Simulation summary

According to hybrid DFT (HSE06), BiPbScSe$_{4}$ [P2/m, monoclinic] has a calculated minimum direct band gap of 1.16 eV. At the r2SCAN, Reuss's bound at 300 K level, Ho2CrO6 [C2/c] shows a Reuss bulk modulus K$_{R}$ at 300 K (r2SCAN) of 125.2 GPa.